DFT results

formula & space group & functional & result \\
\hline
CaSc$_{3}$ & P$\bar{6}$m2 & r²SCAN & Sc–Sc nearest-neighbor distance 3.22 angstrom; Ca–Ca nearest-neighbor distance 3.40 angstrom \\
La$_{5}$AgBi$_{3}$ & P6$_{3}$/mcm & r2SCAN+rVV10 & NN La–Ag separation 3.17 angstrom; NN La–Bi separation 3.32 angstrom; La–La nearest-neighbor distance 3.37 angstrom \\
Cu(NH3)2Br & C2/c & r2SCAN+rVV10 & NN N–H separation 1.02 angstrom; NN Cu–N separation 1.89 angstrom; NN H–Br separation 2.44 angstrom \\
Zr2TiNi4As4 & Pm & r²SCAN & NN Ni–As separation 2.35 angstrom; NN Zr–As separation 2.60 angstrom; NN Ti–As separation 2.66 angstrom \\
C$_{18}$H$_{12}$CuIN$_{6}$S$_{2}$ & P$\bar{1}$ & r2SCAN+rVV10 & NN C–H separation 1.08 angstrom; NN C–N separation 1.32 angstrom; C–C nearest-neighbor distance 1.38 angstrom; NN C–S separation 1.77 angstrom; NN Cu–N separation 1.99 angstrom; NN Cu–I separation 2.65 angstrom \\
C$_{11}$H$_{16}$Cl$_{2}$N$_{2}$O$_{2}$Zn & P$\bar{1}$ & r2SCAN+rVV10 & NN H–O separation 0.97 angstrom; NN N–H separation 1.03 angstrom; NN H–C separation 1.08 angstrom; NN N–C separation 1.29 angstrom; NN C–O separation 1.31 angstrom; C–C nearest-neighbor distance 1.38 angstrom \\
K$_{2}$HgAuCl$_{6}$ & C2/m & r2SCAN+rVV10 & NN Hg–Cl separation 2.35 angstrom; NN Au–Cl separation 2.43 angstrom; NN K–Cl separation 3.14 angstrom \\
LaRh$_{5}$Sb$_{2}$ & Immm & r²SCAN & NN Rh–Sb separation 2.53 angstrom; NN La–Rh separation 3.29 angstrom \\